[transition-state theory on optB88-vdW//r2SCAN+rVV10] methylated amorphous SiO2 (a model of SiOCH), with 2.8 Si-CH3 and 1.4 OH per nm², reaction O-H* + Ni(dmap)2 → O-Ni(dmap)* + Hdmap (Ni(dmap)2 = bis(1-dimethylamino-2-propoxo)nickel), 1.45 nm² cell, gas at 10 Pa (remark: not checked against measurements; one patch of a glass that a learned potential made; the slab may have a lower form): Arrhenius activation energy of desorption of the gaseous product (250 °C) = 1.11 eV, log10 of the rate constant of desorption of the gaseous product in s⁻¹ (250 °C) = 8.8
[transition-state theory on HSE06-D3(BJ)//r2SCAN+rVV10] aminated monoclinic HfO2(001), with 3.8 bridging NH2 and 3.8 bridging OH per nm², reaction C4H9S* + H* → BuSH at a full inhibitor layer of butanethiol (bound by BuSH + NH2* → C4H9S* + NH3; 3.8 per nm²), 1.06 nm² cell (remark: r2SCAN+rVV10 missed its lab check on layers' densities and losses; the slab has a lower form): Arrhenius activation energy of desorption of the gaseous product (250 °C) = 1.23 eV, log10 of the rate constant of desorption of the gaseous product in s⁻¹ (250 °C) = 6.1